First-principles data

Compound & Symmetry & Theory & Mean longitudinal optical phonon energy [meV] \\
\hline
Zn$_{2}$HfO$_{4}$ & C2/m, #12 & DFT (r2SCAN) & 67 \\
AgPN$_{2}$ & I$\bar{4}$2d, #122 & DFT (r2SCAN) & 84 \\
ZnIn2SnO6 & R3 & DFT (r2SCAN) & 64 \\
half-Heusler ZrIrAs & F$\bar{4}$3m, #216 & DFT (r2SCAN) & 27 \\
GeAs4Se8 & F-43m & r2SCAN+rVV10 and r2SCAN & 21 \\
ScI$_{3}$ & R$\bar{3}$, #148 & r2SCAN+rVV10 and r2SCAN & 27 \\
ordered Sr$_{0.625}$Ca$_{0.375}$Te & R$\bar{3}$m, #166 & r2SCAN+rVV10 and r2SCAN & 23 \\
ordered BeSe$_{0.5}$S$_{0.5}$ & I$\bar{4}$2d, #122 & DFT (r2SCAN) & 77 \\